r²SCAN predicts that MnFe₃Pt₁₂ in No. 123 has a mean Bader basin volume (Mn) of 9.6 Å³, a mean Bader basin volume (Fe) of 9.5 Å³ and a mean Bader basin volume (Pt) of 16.5 Å³.